Calculated properties

crystal & case & functional & remark & result \\
\hline
amorphous In-Ga-Zn oxide (In:Ga:Zn = 2:1:3) & O atom (of a hydroxyl; neighbours Zn at 1.89 Å (which has 4 O), Zn at 2.04 Å (5 O), In at 2.30 Å (6 O); H at 0.970 Å; 0.97 Å from the defect) at interstitial H (charge +1; as a hydroxyl; nearest metals Zn at 2.3 Å, Zn at 2.4 Å, Ga at 2.5 Å, In at 2.9 Å and In at 2.9 Å), 1 eV broadening, energy scale calibrated to ZnO's measured peak & r2SCAN with half a core hole & not checked against measurements; a learned potential made the glass & oxygen K-edge photoabsorption cross section at peak 1 of 4 1.10 Mb; O K-edge XANES peak height (absolute cross section, 2nd of 4 peaks) 1.05 Mb; σ$_{abs}$ at the 3rd of 4 O K-edge peaks 0.84 Mb; O K-edge absorption cross section at the 4th of 4 peaks 0.59 Mb \\
amorphous InGaZnO_x (In/Ga/Zn molar ratio 2/1/1) & O atom (neighbours Ga at 1.80 Å (which has 4 O), Zn at 2.07 Å (5 O), In at 2.12 Å (5 O)), defect-free, melt-quenched sample 6, broadened by 1 eV, energy scale aligned to the experimental peak of ZnO & r2SCAN with half a core hole & not checked against measurements; a learned potential made the glass & oxygen K-edge photoabsorption cross section at peak 1 of 2 1.40 Mb; O K-edge XANES peak height (absolute cross section, 2nd of 2 peaks) 0.88 Mb \\
amorphous GaZnO_x (Ga/Zn = 1/5) & O atom (neighbours Zn at 1.94 Å (which has 4 O), Zn at 2.01 Å (4 O), Zn at 2.02 Å (4 O), Zn at 2.03 Å (4 O)), defect-free, melt-quenched sample 4, broadened by 1 eV, energy scale aligned to the experimental peak of ZnO & LAK with a full core hole on r2SCAN geometries & not checked against measurements; a learned potential made the glass & oxygen K-edge photoabsorption cross section at peak 1 of 4 1.06 Mb; O K-edge XANES peak height (absolute cross section, 2nd of 4 peaks) 0.58 Mb; σ$_{abs}$ at the 3rd of 4 O K-edge peaks 0.54 Mb; O K-edge absorption cross section at the 4th of 4 peaks 0.44 Mb \\
amorphous InGaO_x (In/Ga = 2/1) & O atom (neighbours Ga at 2.00 Å (which has 6 O), In at 2.09 Å (6 O), In at 2.14 Å (6 O), In at 2.24 Å (6 O)), defect-free, melt-quenched sample 3, broadened by 1 eV, energy scale aligned to the experimental peak of ZnO & r2SCAN with half a core hole & not checked against measurements; a learned potential made the glass & oxygen K-edge photoabsorption cross section at peak 1 of 2 0.92 Mb; O K-edge XANES peak height (absolute cross section, 2nd of 2 peaks) 1.04 Mb \\
low-density amorphous InGaZnO$_4$ (4.75 g/cm³) & O atom (neighbours Ga at 1.99 Å (which has 5 O), Ga at 2.00 Å (5 O), In at 2.22 Å (5 O), In at 2.27 Å (6 O)), defect-free, melt-quenched sample 5, broadened by 1 eV, energy scale aligned to the experimental peak of ZnO & r2SCAN with half a core hole & not checked against measurements; a learned potential made the glass & oxygen K-edge photoabsorption cross section at peak 1 of 3 1.11 Mb; O K-edge XANES peak height (absolute cross section, 2nd of 3 peaks) 0.92 Mb; σ$_{abs}$ at the 3rd of 3 O K-edge peaks 1.10 Mb \\
amorphous Ga-Zn oxide (Ga:Zn = 2:1) & O atom (of a hydroxyl; neighbours Ga at 1.89 Å (which has 5 O), Zn at 1.95 Å (4 O); H at 0.968 Å; 0.97 Å from the defect) at interstitial H (charge +1; as a hydroxyl; nearest metals Zn at 2.4 Å, Ga at 2.4 Å, Ga at 2.6 Å, Zn at 2.6 Å and Ga at 2.8 Å), 1 eV broadening, energy scale calibrated to ZnO's measured peak & LAK with a full core hole on r2SCAN geometries & not checked against measurements; a learned potential made the glass; includes a lasting rearrangement of the glass & oxygen K-edge photoabsorption cross section at peak 1 of 2 1.44 Mb; O K-edge XANES peak height (absolute cross section, 2nd of 2 peaks) 0.56 Mb \\
amorphous GaZnO_x (Ga/Zn = 1/2) & O atom (neighbours Zn at 1.92 Å (which has 4 O), Zn at 1.93 Å (4 O), Zn at 2.02 Å (3 O), Zn at 2.06 Å (5 O); 3.53 Å from the defect) at an O vacancy (charge 0; the missing O was bonded to 1 Ga and 3 Zn; nearest metals Zn at 1.7 Å, Zn at 1.8 Å, Zn at 1.9 Å, Ga at 3.0 Å and Zn at 3.2 Å), broadened by 1 eV, energy scale aligned to the experimental peak of ZnO & r2SCAN with a full core hole & not checked against measurements; a learned potential made the glass; includes a lasting rearrangement of the glass & oxygen K-edge photoabsorption cross section at peak 1 of 2 1.17 Mb; O K-edge XANES peak height (absolute cross section, 2nd of 2 peaks) 0.45 Mb \\
amorphous InGaO_x (In/Ga = 1/5) & O atom (neighbours Ga at 1.86 Å (which has 4 O), Ga at 1.87 Å (4 O), Ga at 1.94 Å (5 O)), defect-free, melt-quenched sample 3, broadened by 1 eV, energy scale aligned to the experimental peak of ZnO & LAK with a full core hole on r2SCAN geometries & not checked against measurements; a learned potential made the glass & oxygen K-edge photoabsorption cross section at peak 1 of 4 1.05 Mb; O K-edge XANES peak height (absolute cross section, 2nd of 4 peaks) 1.12 Mb; σ$_{abs}$ at the 3rd of 4 O K-edge peaks 0.99 Mb; O K-edge absorption cross section at the 4th of 4 peaks 0.42 Mb \\
amorphous In-Ga-Zn oxide (In:Ga:Zn = 2:3:1) & O atom (neighbours Ga at 1.96 Å (which has 5 O), In at 2.05 Å (5 O), In at 2.09 Å (6 O)), defect-free, quenched sample 2, 1 eV broadening, energy scale calibrated to ZnO's measured peak & r2SCAN with half a core hole & not checked against measurements; a learned potential made the glass & oxygen K-edge photoabsorption cross section at peak 1 of 4 0.81 Mb; O K-edge XANES peak height (absolute cross section, 2nd of 4 peaks) 1.01 Mb; σ$_{abs}$ at the 3rd of 4 O K-edge peaks 0.97 Mb; O K-edge absorption cross section at the 4th of 4 peaks 0.47 Mb \\
amorphous In-Zn oxide (In:Zn = 1:2) & O atom (neighbours Zn at 1.98 Å (which has 4 O), Zn at 2.05 Å (4 O), Zn at 2.09 Å (5 O), In at 2.33 Å (5 O)), defect-free, quenched sample 5, 1 eV broadening, energy scale calibrated to ZnO's measured peak & r2SCAN with a full core hole & not checked against measurements; a learned potential made the glass & oxygen K-edge photoabsorption cross section at peak 1 of 2 1.00 Mb; O K-edge XANES peak height (absolute cross section, 2nd of 2 peaks) 0.96 Mb \\
amorphous InZnO_x (In/Zn = 1/5) & O atom (of a hydroxyl; neighbours Zn at 1.97 Å (which has 4 O), Zn at 2.01 Å (4 O), Zn at 2.06 Å (4 O); H at 1.006 Å; 1.01 Å from the defect) at interstitial H (charge +1; as a hydroxyl; nearest metals Zn at 2.2 Å, Zn at 2.3 Å, Zn at 2.4 Å, Zn at 2.5 Å and Zn at 2.6 Å), broadened by 1 eV, energy scale aligned to the experimental peak of ZnO & r2SCAN with a full core hole & not checked against measurements; a learned potential made the glass & O K-edge XAS cross section at the maximum of the sole peak 1.38 Mb \\
amorphous InGaZnO_x (In/Ga/Zn molar ratio 1/3/2) & O atom (neighbours Ga at 1.93 Å (which has 5 O), Ga at 1.94 Å (5 O), Zn at 2.04 Å (5 O), In at 2.16 Å (5 O)), defect-free, melt-quenched sample 7, broadened by 1 eV, energy scale aligned to the experimental peak of ZnO & r2SCAN with a full core hole & not checked against measurements; a learned potential made the glass & oxygen K-edge photoabsorption cross section at peak 1 of 3 1.32 Mb; O K-edge XANES peak height (absolute cross section, 2nd of 3 peaks) 0.68 Mb; σ$_{abs}$ at the 3rd of 3 O K-edge peaks 0.70 Mb \\
amorphous InGaO_x (In/Ga = 1/2) & O atom (neighbours Ga at 1.86 Å (which has 4 O), Ga at 1.87 Å (4 O), In at 2.29 Å (5 O)), defect-free, melt-quenched sample 5, broadened by 1 eV, energy scale aligned to the experimental peak of ZnO & r2SCAN with half a core hole & not checked against measurements; a learned potential made the glass & oxygen K-edge photoabsorption cross section at peak 1 of 3 1.04 Mb; O K-edge XANES peak height (absolute cross section, 2nd of 3 peaks) 0.84 Mb; σ$_{abs}$ at the 3rd of 3 O K-edge peaks 0.88 Mb \\
glassy Ga$_2$O$_3$ & O atom (of a hydroxyl; neighbours Ga at 1.86 Å (which has 4 O), Ga at 1.95 Å (5 O); H at 1.009 Å; 1.01 Å from the defect) at interstitial H (charge +1; as a hydroxyl; nearest metals Ga at 2.4 Å, Ga at 2.4 Å, Ga at 2.6 Å, Ga at 2.7 Å and Ga at 3.4 Å), broadened by 1 eV, energy scale aligned to the experimental peak of ZnO & r2SCAN with a full core hole & not checked against measurements; a learned potential made the glass & oxygen K-edge photoabsorption cross section at peak 1 of 2 1.41 Mb; O K-edge XANES peak height (absolute cross section, 2nd of 2 peaks) 0.72 Mb \\
amorphous GaZnO_x (Ga/Zn = 5/1) & O atom (neighbours Ga at 1.84 Å (which has 4 O), Ga at 1.86 Å (4 O), Ga at 2.16 Å (5 O), Zn at 2.29 Å (5 O)), defect-free, melt-quenched sample 2, broadened by 1 eV, energy scale aligned to the experimental peak of ZnO & LAK with a full core hole on r2SCAN geometries & not checked against measurements; a learned potential made the glass & oxygen K-edge photoabsorption cross section at peak 1 of 2 1.19 Mb; O K-edge XANES peak height (absolute cross section, 2nd of 2 peaks) 0.52 Mb \\